DFT results

Sr2NCl (space group R-3m)
functional: PET-OMAD-S (machine-learned potential)
shear modulus (Hill average): 30.72 GPa
Young's modulus (Hill average): 76.70 GPa
elastic constant C11: 97.65 GPa
elastic constant C12: 27.29 GPa
elastic constant C13: 30.03 GPa
elastic constant C33: 87.66 GPa

antifluorite diberyllium carbide, at 5 GPa
functional: DFT (PBEsol)
lowest optical phonon at the zone centre (negative if imaginary): 685.6 cm⁻¹
mean lattice thermal conductivity at 300 K: 128.1 W/(m K)
mean lattice thermal conductivity at 300 K with a single isotope of each element: 130.1 W/(m K)
experiment: Be2C (cubic, Fm-3m) at ambient pressure: thermal conductivity = 21 W/(m K) (293 K)